First-principles data

When a surface Ru atom (bonded to 2 H and 9 Ru; level with the adsorbate-free surface's top heavy atom; one of 3 alike) beside reacted HfCp(NMe2)3 (turned into C11H24HfN3 (with H from the slab, with no bond to the surface)) on (0001) surface of ruthenium with every fcc hollow occupied by one hydrogen atom (coverage 0.99 per nm²) is calculated with r2SCAN+rVV10 (remark: other products may be lower), the bond distance R(Ru–H) is 1.88 Å, the smallest bond length d(Ru–Ru) is 2.59 Å and the largest bonded Ru–Ru distance is 2.73 Å.
When 1,3-dimethylimidazol-2-ylidene adsorbed on α-cristobalite SiO2(101) with 4.9 single silanols per nm² (coverage 0.61 per nm², reacted: C5H9N2 (with H from the surface, unbound)) is calculated with HSE06-D3//r2SCAN+rVV10 (remark: the same calculation in r2SCAN+rVV10 missed its lab check), the adsorption energy of the reacted state relative to the gas-phase molecule (negative if exothermic) is -1.73 eV.
When the gas-phase reaction MnCp(vtms)(CO)2 → MnCp(vtms)(CO) + CO (vtms: vinyltrimethylsilane) is calculated with a collision-limit estimate on ωB97M-V//PBE0-D3(BJ) (remark: not checked against measurements; the functionals disagree widely), the log10 of an upper bound on the high-pressure rate constant in s⁻¹ at 200 °C is 5.8, the log10 of an upper bound on the high-pressure rate constant in s⁻¹ at 300 °C is 8.1 and the log10 of an upper bound on the high-pressure rate constant in s⁻¹ at 400 °C is 9.7.
We ran r2SCAN on r2SCAN+rVV10 geometries on a surface O atom (bonded to 3 Zn, and to Si of the adsorbate; 1.5 Å below the adsorbate-free surface's top heavy atom) beside intact adsorbed SiH2I2 on InGaZnO4 (amorphous, bare surface) (coverage 0.86 per nm²) (remark: one small patch, and a learned potential made the glass; at best metastable, as a reacted form is lower) and found that its ground-state partial charge on O from Bader analysis is -1.48 e and its net Bader charge of the core-ionized oxygen atom, core-hole charge included is -0.91 e.
When S on Si's site next to a vacancy of Si in diamond cubic Si (Fd-3m) (net spin 1 μB at charge +1 and 0 μB at charge 0) is calculated with DD-r2SCAN (remark: the spin is unsure; a lower electronic state was found; such values missed their lab check), the vertical optical emission energy, conduction band to defect, charge +1 before capture is 0.28 eV, the vertical optical ionization energy, electron to the conduction band, initial charge state 0 is 0.84 eV, the classical (Franck-Condon) emission energy for radiative hole capture at charge 0 is 0.31 eV and the vertical valence-band-to-defect transition energy, initial charge +1 is 0.87 eV.
When a nearest-neighbor B(Si)–B(Si) pair in β-trisilicon tetranitride (charge -1, spin 1/2, about Cs symmetry, nucleus: B with 4 N at 1.59 to 1.71 Å, part of the defect, 1.71 Å from the atom with the most spin) is calculated with r2SCAN on HSE06 geometries (remark: in a test radical the isotropic part was over 25% off the all-electron value), the isotropic component of the boron-11 hyperfine interaction is -20.6 MHz and the axial part b of the boron-11 hyperfine tensor (where A∥ = a + 2b) is 1.71 MHz.
When the gas-phase reaction ZrCl3(NHtBu) → ZrCl3(NH2) + Me2C=CH2 is calculated with r2SCAN-D4//PBE0-D3(BJ) (remark: not checked against measurements), the single-step barrier height in enthalpy at 298 K is 236.8 kJ/mol.
We ran transition-state theory on optB88-vdW//r2SCAN+rVV10 (no better than guessing on published processes) on the initial uptake of tricarbonyl(trimethylenemethane)ruthenium after the inhibitor C6H6 (100 Pa; a layer with a one-molecule gap in each cell wherever it stays) on bare ruthenium(0001) versus amorphous SiO2, OH coverage 4.1 nm⁻² (precursor at 10 Pa) (remark: r2SCAN+rVV10 missed its lab check on sticking probabilities; first steps on ideal surfaces, not a film's selectivity; one patch of a glass that a learned potential made; the reference surface relaxed to a lower form; the slab has a lower form; this approach missed its lab check on selectivity; uptake on Ru(0001) may be too high) and found that its base-10 logarithm of the uptake rate on Ru(0001) relative to SiO2 at 150 °C is 4.6.